Calculated properties

With DFT-r2SCAN, we obtain for an O atom (bonded to 3 In and 1 Ga; 2.88 Å from the defect) at an O vacancy holding one H (charge +1; as H on metal; the missing O was bonded to 2 In, 1 Ga and 1 Zn; nearest metals Zn at 1.9 Å, In at 2.2 Å, Ga at 2.4 Å, In at 2.6 Å and Zn at 3.1 Å) in amorphous In-Ga-Zn-O (In:Ga:Zn = 2:1:2) (remark: such values missed their lab check; a learned potential made the glass) a ¹⁷O quadrupolar coupling constant C_Q of -1.11 MHz and a ηQ of 0.32.

With HSE06 (partly with r2SCAN force constants) + T-matrix and Boltzmann transport, we obtain for Pb on Al's site in alpha-Al2O3 [R-3c] (charge +1, no free-carrier scattering, 1e20 defects/cm³) (remark: the same calculation in r2SCAN missed its lab check on dopants that give free carriers) a mean inverse phonon lifetime at 2 THz from the defect mass difference alone of 6.4 ns⁻¹, a mean inverse phonon lifetime at 3 THz from the defect mass difference alone of 140 ns⁻¹, a mean inverse phonon lifetime at 4 THz from the defect mass difference alone of 490 ns⁻¹, a mean inverse phonon lifetime at 6 THz from the defect mass difference alone of 75 ns⁻¹, a mean inverse phonon lifetime at 8 THz from the defect mass difference alone of 67 ns⁻¹ and a mean inverse phonon lifetime at 12 THz from the defect mass difference alone of 42 ns⁻¹.

Calculations on an O atom (bonded to 2 In and 1 Ga; 1.81 Å from the defect) at interstitial H (charge +1; as a hydroxyl; nearest metals Zn at 2.3 Å, Zn at 2.6 Å, Zn at 2.6 Å, In at 2.7 Å and In at 2.8 Å) in amorphous In-Ga-Zn-O (In:Ga:Zn = 1:1:2) with HSE06 on r2SCAN geometries (remark: such values missed their lab check; a learned potential made the glass) yield a ¹⁷O quadrupolar coupling constant C_Q of 4.78 MHz.

Calculations on SiPh(OMe)3 adsorbed on dried amorphous SiO2, with strained, exposed Si and 1.4 free OH per nm² (coverage 0.69 per nm², reacted: split into SiC8H11O2 (on O) and CH3O (on Si), 1 Si-O bond opened) with ωB97M-V//r2SCAN+rVV10 (remark: the same calculation in r2SCAN+rVV10 missed its lab check; one small patch, and a learned potential made the glass; the surface is metastable, as it has a lower form; other products may be lower) yield an E_ads for reactive adsorption from the gas phase (negative if exothermic) of -2.24 eV.

With transition-state theory on HSE06-D3(BJ)//r2SCAN+rVV10, we obtain for the reaction Cl* + H* → HCl(g) (recombinative desorption) at neighbouring atoms of two dimers in one row (Si-Cl and Si-H) on otherwise H-covered Ge(001)-2×1, with its top layer of Si (2.56 nm² cell) (remark: r2SCAN+rVV10 missed its lab check on barriers; a state with two lone dangling bonds may have a lower, spin-polarized form; the products lie above the transition state; the saddle may be that of another motion) a log10 of k in 1/s for the activated step at a temperature of 300 °C of -11.5, a log10 of k in 1/s for the activated step at a temperature of 400 °C of -7.8 and a log10 of k in 1/s for the activated step at a temperature of 500 °C of -5.0.

With rev-vdW-DF2, we obtain for an ordered monolayer of the phosphonic acid C11H25O3P (R-PO(OH)2 → RPO3H* + H*, R = undecyl, H* on a surface anion) on WO3(001) (monoclinic, clean surface) (packing density 1.84 molecules/nm², 1 per supercell) (remark: not checked against measurements; protons moved, so the layer isn't quite the equation's product) an average reaction energy per adsorbate (uncoated surface and gas as reference, negative = favourable) of -2.74 eV and a monolayer formation energy per unit area from the uncoated surface and the gas (negative if favourable) of -5.0 eV/nm².

With RPBE//r2SCAN+rVV10, we obtain for the reaction Ga (adatom) + Si (top layer) → Ga (top layer) + Si (adatom) (an adatom's exchange into the top layer) on clean strained Si(001)-(2×1), ε∥ = +3.0% (2.51 nm² slab cell) (remark: not checked against measurements; a bare dimer is flat rather than buckled in some state; on this stretched face a flat dimer may be lower) an activation energy of 1.51 eV and a reverse reaction barrier of 1.20 eV.

With B2GP-PLYP-D3(BJ)//ωB97X-D3(BJ), we obtain for the gas-phase dissociative ionization e⁻ + SiH3(SiMe3) → SiH3⁺ + SiMe3 + 2 e⁻ (remark: not checked against measurements) a thermodynamic energy threshold E_thr at 0 K of 11.32 eV.